1. short-circuited capacitor of tetragonal P4mm KNbO3(001) with Ru-terminated RuAl(001) electrodes, 16 cation planes thick, ending in NbO2 below and KO above, CsCl-type RuAl strained to fit the film, abrupt single-domain model, at the top electrode: RPBE on r²SCAN+rVV10 geometries (remark: the same calculation in r2SCAN+rVV10 missed its lab check; the electrode is strained by up to 5.8%; sensitive to the k-mesh; carriers spilled into the film in r2SCAN+rVV10, so barriers and fields reflect a pinned band edge, not the interface; includes any change in the interface's bonding) change in the electron barrier on polarization switching (pointing away from the electrode minus toward it) 0.38 eV
2. H/Si(100)-(2×1) at 1 ML coverage (one H on each dimerized Si), band of the symmetric Si-O stretch of O bonded to C and Si (mixed with the skeletal bend at CH bonded to two C; the lower in wavenumber of 2 such; one mode per cell) at the reacting site after the step Si-H* + SiPh(OMe)3 → Si-SiPh(OMe)2* + MeOH, 1.2 nm² per periodic cell: rev-vdW-DF2 (remark: the product may have lower forms) mean length of the stretching bonds 1.658 Å
3. amorphous indium zinc oxide with an atomic In:Zn ratio of 2:1, In atom (neighbours O at 2.12, 2.13, 2.15 and 2.18 Å; H at 1.79 Å; nearest metal Zn at 3.09 Å; 1.79 Å from the defect) at an O vacancy holding one H (charge +1; as H on metal; the missing O was bonded to 2 In and 1 Zn; nearest metals Zn at 1.8 Å, In at 2.1 Å, In at 2.6 Å, In at 3.7 Å and Zn at 3.8 Å): LAK ΔSCF on r²SCAN geometries (remark: not checked against measurements; a learned potential made the glass; includes a lasting rearrangement of the glass; without the cell's charged background, about 0.2 eV higher per unit of positive charge) core-level In 3d binding-energy shift (relative to its element's mean in the defect-free film) 0.17 eV
4. amorphous indium zinc oxide with an atomic In:Zn ratio of 1:1, In atom (bonded to 6 O; 3.77 Å from the defect) at an O vacancy (charge +2; the missing O was bonded to 2 In and 2 Zn; nearest metals In at 2.1 Å, In at 2.2 Å, Zn at 2.4 Å, Zn at 2.7 Å and Zn at 3.3 Å): LAK on r²SCAN geometries (remark: such values missed their lab check, which had only other elements; a learned potential made the glass) quadrupole coupling C_Q of ¹¹⁵In 315 MHz